Simulation summary

According to GGA-PBE, BaAg₂O₂ (I4₁/amd) has a total magnetic moment per atom of 0.0 μB per atom.